Simulation summary

With r²SCAN+rVV10, we obtain for rhombohedral ordered Cd0.8Hg0.2S (space group R3m, rhombohedral) a calculated minimum direct band gap of 0.888 eV.

With DFT (LDA), we obtain for hexagonal YFI2 (space group P63/mmc, hexagonal) a calculated minimum direct band gap of 2.437 eV.